r²SCAN+rVV10 run on Bi2O2Se (space group I4/mmm) finished: elongation of the equilibrium shape = 1, flatness of the equilibrium shape = 1.07, share of the equilibrium shape on its main form of face = 31 %, mean surface energy of the equilibrium shape = 0.676 J/m², formation energy of a 5 nm particle = -1.020 eV per atom, sphericity of the equilibrium shape = 0.97
r2SCAN meta-GGA run on KDyS2 (space group P63/mmc) finished: elongation of the equilibrium shape = 1.06, flatness of the equilibrium shape = 1, share of the equilibrium shape on its main form of face = 41 %, mean surface energy of the equilibrium shape = 0.60 J/m², formation energy of a 5 nm particle = -2.059 eV per atom, sphericity of the equilibrium shape = 0.93
r2SCAN meta-GGA run on Ta5Al3B (space group P63/mcm, hexagonal) finished: elongation of the equilibrium shape = 1.14, flatness of the equilibrium shape = 1, share of the equilibrium shape on its main form of face = 47 %, mean surface energy of the equilibrium shape = 2.565 J/m², formation energy of a 5 nm particle = -0.133 eV per atom, sphericity of the equilibrium shape = 0.95
r2SCAN meta-GGA run on Rh5Pt4 (space group I4/mmm, tetragonal) finished: elongation of the equilibrium shape = 1.01, flatness of the equilibrium shape = 1, share of the equilibrium shape on its main form of face = 55 %, mean surface energy of the equilibrium shape = 2.12 J/m², formation energy of a 5 nm particle = 0.220 eV per atom, sphericity of the equilibrium shape = 0.94
r2SCAN meta-GGA run on MgTi4N5 (space group Immm, orthorhombic) finished: elongation of the equilibrium shape = 1.02, flatness of the equilibrium shape = 1.001, mean surface energy of the equilibrium shape = 1.41 J/m², formation energy of a 5 nm particle = -1.677 eV per atom, sphericity of the equilibrium shape = 0.81
r2SCAN meta-GGA run on HfMn3 (space group P3m1, trigonal) finished: elongation of the equilibrium shape = 1.07, flatness of the equilibrium shape = 1, share of the equilibrium shape on its main form of face = 37 %, mean surface energy of the equilibrium shape = 2.011 J/m², formation energy of a 5 nm particle = 0.133 eV per atom, sphericity of the equilibrium shape = 0.97
r²SCAN+rVV10 run on BaCu2S2 (space group I4/mmm, tetragonal) finished: elongation of the equilibrium shape = 1, flatness of the equilibrium shape = 1.04, share of the equilibrium shape on its main form of face = 55 %, mean surface energy of the equilibrium shape = 0.671 J/m², formation energy of a 5 nm particle = -1.035 eV per atom, sphericity of the equilibrium shape = 0.94
r²SCAN+D4 run on Er2SbCl2 (space group P-3m1) finished: elongation of the equilibrium shape = 1, flatness of the equilibrium shape = 5.63, share of the equilibrium shape on its main form of face = 72 %, mean surface energy of the equilibrium shape = 0.20 J/m², formation energy of a 5 nm particle = -1.834 eV per atom, sphericity of the equilibrium shape = 0.59
r2SCAN meta-GGA run on ceria (CeO2) (space group Fm-3m) finished: elongation of the equilibrium shape = 1, flatness of the equilibrium shape = 1, mean surface energy of the equilibrium shape = 0.864 J/m², formation energy of a 5 nm particle = -3.615 eV per atom, sphericity of the equilibrium shape = 0.85 [measured: mean surface energy 1.16 J/m² (surface enthalpy, anhydrous surface, averaged over facets, calorimetry on nanoparticles)]
r²SCAN+rVV10 run on SrHfO3 (space group Cmcm, orthorhombic) finished: elongation of the equilibrium shape = 1.032, flatness of the equilibrium shape = 1.04, share of the equilibrium shape on its main form of face = 19 %, mean surface energy of the equilibrium shape = 1.61 J/m², formation energy of a 5 nm particle = -3.534 eV per atom, sphericity of the equilibrium shape = 0.93
r²SCAN+rVV10 run on Al2(CN2)3 (space group R-3c) finished: elongation of the equilibrium shape = 2.11, flatness of the equilibrium shape = 1, share of the equilibrium shape on its main form of face = 80 %, mean surface energy of the equilibrium shape = 0.74 J/m², formation energy of a 5 nm particle = -0.495 eV per atom, sphericity of the equilibrium shape = 0.798
r²SCAN+rVV10 run on Na2HgSnS4 (space group I-4) finished: elongation of the equilibrium shape = 1.01, flatness of the equilibrium shape = 1, mean surface energy of the equilibrium shape = 0.39 J/m², formation energy of a 5 nm particle = -0.704 eV per atom, sphericity of the equilibrium shape = 0.91, share of the equilibrium shape on {001} = 6.6 %
r²SCAN+rVV10 run on CsCrO3Cl (space group Pnma) finished: elongation of the equilibrium shape = 1.02, flatness of the equilibrium shape = 1, share of the equilibrium shape on its main form of face = 27 %, mean surface energy of the equilibrium shape = 0.22 J/m², formation energy of a 5 nm particle = -1.920 eV per atom, sphericity of the equilibrium shape = 0.94
r2SCAN meta-GGA run on Ba2MgB6O12 (space group R-3, rhombohedral) finished: elongation of the equilibrium shape = 1, flatness of the equilibrium shape = 1.828, share of the equilibrium shape on its main form of face = 60 %, mean surface energy of the equilibrium shape = 0.54 J/m², formation energy of a 5 nm particle = -2.811 eV per atom, sphericity of the equilibrium shape = 0.87
r2SCAN meta-GGA run on Sc2Nb3Ge3 (space group Amm2, orthorhombic) finished: elongation of the equilibrium shape = 1.05, flatness of the equilibrium shape = 1.06, share of the equilibrium shape on its main form of face = 25.5 %, mean surface energy of the equilibrium shape = 1.90 J/m², formation energy of a 5 nm particle = -0.432 eV per atom, sphericity of the equilibrium shape = 0.95
r2SCAN meta-GGA run on NaCuTiS3 (space group Pnma, orthorhombic) finished: elongation of the equilibrium shape = 1.18, flatness of the equilibrium shape = 1.09, share of the equilibrium shape on its main form of face = 28 %, mean surface energy of the equilibrium shape = 0.43 J/m², formation energy of a 5 nm particle = -1.181 eV per atom, sphericity of the equilibrium shape = 0.93
r²SCAN+rVV10 run on Ba2(O2)F2 (space group C2/m, monoclinic) finished: elongation of the equilibrium shape = 1.055, flatness of the equilibrium shape = 1.14, share of the equilibrium shape on its main form of face = 49 %, mean surface energy of the equilibrium shape = 0.50 J/m², formation energy of a 5 nm particle = -3.098 eV per atom, sphericity of the equilibrium shape = 0.84
r²SCAN+rVV10 run on SrAcBi6 (space group P4/mmm) finished: elongation of the equilibrium shape = 1, flatness of the equilibrium shape = 1.02, share of the equilibrium shape on its main form of face = 35 %, mean surface energy of the equilibrium shape = 0.618 J/m², formation energy of a 5 nm particle = -0.418 eV per atom, sphericity of the equilibrium shape = 0.96
r2SCAN meta-GGA run on ScZr7 (space group Immm, orthorhombic) finished: elongation of the equilibrium shape = 1.01, flatness of the equilibrium shape = 1.035, share of the equilibrium shape on its main form of face = 24 %, mean surface energy of the equilibrium shape = 1.75 J/m², formation energy of a 5 nm particle = 0.325 eV per atom, sphericity of the equilibrium shape = 0.96
r²SCAN+rVV10 run on RbGe3As3 (space group Pnma) finished: elongation of the equilibrium shape = 1.019, flatness of the equilibrium shape = 1.68, share of the equilibrium shape on its main form of face = 29 %, mean surface energy of the equilibrium shape = 0.53 J/m², formation energy of a 5 nm particle = -0.141 eV per atom, sphericity of the equilibrium shape = 0.89
r²SCAN+rVV10 run on KAgSn3 (space group I4mm) finished: elongation of the equilibrium shape = 1.07, flatness of the equilibrium shape = 1, share of the equilibrium shape on its main form of face = 42 %, mean surface energy of the equilibrium shape = 0.56 J/m², formation energy of a 5 nm particle = -0.052 eV per atom, sphericity of the equilibrium shape = 0.96
r²SCAN+rVV10 run on Cs2K5Au3 (space group Cmc21, orthorhombic) finished: elongation of the equilibrium shape = 1.15, flatness of the equilibrium shape = 1.174, sphericity of the equilibrium shape = 0.95
r²SCAN+rVV10 run on La5Bi3 (space group P63/mcm, hexagonal) finished: elongation of the equilibrium shape = 1, flatness of the equilibrium shape = 1.08, share of the equilibrium shape on its main form of face = 33 %, mean surface energy of the equilibrium shape = 0.916 J/m², formation energy of a 5 nm particle = -0.769 eV per atom, sphericity of the equilibrium shape = 0.96
r²SCAN+rVV10 run on Ba11In6O3 (space group I4/mcm) finished: elongation of the equilibrium shape = 1, flatness of the equilibrium shape = 1.069, share of the equilibrium shape on its main form of face = 22 %, mean surface energy of the equilibrium shape = 0.67 J/m², formation energy of a 5 nm particle = -1.074 eV per atom, sphericity of the equilibrium shape = 0.97